DFT results

1. hexagonal Zr4InAlN2 (P-6m2, #187), point defect Vac_In⁰, (0001) biaxial strain ε = -2%, 32-atom cell, relative to the pure elements: GGA-PBEsol formation energy 2.78 eV
2. orthorhombic MgZnGe2O6 (Pmc21, #26), point defect Vac_Mg⁰, 40-atom supercell, elemental reference states: GGA-PBE formation energy 8.32 eV
3. orthorhombic Ag3Cu3Sn2 (Pmm2, #25), point defect Vac_Sn⁰ (site 2 of 2), 32-atom supercell, -0.75% in-plane biaxial strain, (100)-oriented in the ordered crystal's frame, pure-element reservoirs: GGA-PBE (remark: doubtful: it includes the strain energy of another functional's geometry) formation energy 0.54 eV
4. CuBS2 (I-42d), neutral B-on-Cu antisite, 32-atom cell, from the pure elements: LDA (remark: doubtful: it includes the strain energy of another functional's geometry) formation energy 4.39 eV
5. half-Heusler YAuSn, point defect Y_Au⁰, 24-atom supercell, elemental reference states: r²SCAN formation energy 4.51 eV
6. rhombohedral Ge3Si3N8 (R3, #146), point defect Vac_N⁰ (next to 3 Ge), 28-atom supercell, elemental reference states: SevenNet-0 (machine-learned potential) formation energy 1.48 eV
7. trigonal Ge3C (P3m1, #156), point defect Vac_Ge⁰ (site 4 of 6), 32-atom simulation cell, Ge-rich chemical potentials: PBE+D3(BJ) (remark: doubtful: it includes the strain energy of another functional's geometry) formation energy -0.77 eV
8. Al2AsP (P-4m2), neutral Li interstitial, 64-atom cell, from the pure elements: GGA-PBE (remark: doubtful: it includes the strain energy of another functional's geometry) formation energy 0.45 eV
9. rhombohedral MgZn5O6 (R3, #146), point defect Vac_Zn⁰ (site 2 of 3), 24-atom supercell, elemental reference states: MACE-MPA-0 (machine-learned potential) formation energy 4.79 eV
10. Y5Pb3 (P63/mcm), neutral H interstitial, 32-atom cell, Pb-rich: LDA (remark: doubtful: it includes the strain energy of another functional's geometry) formation energy -0.88 eV
11. monoclinic W2Mo2S5Se3 (Pm, #6), point defect Se_Mo⁰ (next to 5 S and 1 Se), 24-atom supercell, elemental reference states: LDA (remark: doubtful: it includes the strain energy of another functional's geometry) formation energy 6.43 eV
12. rhombohedral P4Te3 (R-3m, #166), point defect Te_P⁰ (3-fold site), 28-atom simulation cell, Te-rich chemical potentials: PET-OMat-S (machine-learned potential) (remark: doubtful: it includes the strain energy of another functional's geometry) formation energy 0.68 eV
13. orthorhombic TaWN2 (Imm2, #44), point defect Vac_Ta⁰, 32-atom supercell, elemental reference states: PET-MAD-S 1.6 (machine-learned potential) formation energy -0.06 eV
14. orthorhombic AgCuAs2S2 (Pmn21, #31), point defect Cu_Ag⁰, 24-atom supercell, elemental reference states: GGA-PBEsol (remark: doubtful: it includes the strain energy of another functional's geometry) formation energy -0.10 eV
15. monoclinic SnSi7 (Pm, #6), point defect Vac_Sn⁰, -1% biaxial strain in the (001) plane ({10-10} of the parent hexagonal lattice), 32-atom supercell, Sn-rich conditions: LDA (remark: doubtful: it includes the strain energy of another functional's geometry) formation energy 2.25 eV
16. monoclinic Y2Sc3N5 (C2/m, #12), point defect Y_Sc⁰ (site 2 of 2), 30-atom supercell, elemental reference states: GGA-PBE (remark: doubtful: it includes the strain energy of another functional's geometry) formation energy 0.69 eV